LiHSe [Cc], +0.8% uniaxial strain along [001] | MN15 | calculated smallest direct gap: 4.982 eV | uniaxial stress, positive in tension: 0.195 GPa
WC-type zirconium monosulfide | PET-MAD-S 1.6 (machine-learned potential) | lowest optical phonon at the zone centre (negative if imaginary): 309.2 cm⁻¹